Simulation summary

CdPb2SeSTe (#8) by hybrid DFT (HSE06) (remark: doubtful: it includes the strain energy of another functional's geometry) → enthalpy of mixing ΔH_mix from the P3m1 end members Pb2CdSe2Te and Pb2CdS2Te 3.596 meV atom⁻¹